Simulation summary

tungsten carbide WC (P-6m2, no. 187), one S atom captured by the W monovacancy, sulfur with 2 C in its first coordination shell
functional: r²SCAN
remark: not checked against measurements
binding energy of interstitial S to the vacancy (positive if they attract, without zero-point energy): 5.48 eV
binding energy of interstitial S to the vacancy (positive if they attract, with zero-point energy): 5.51 eV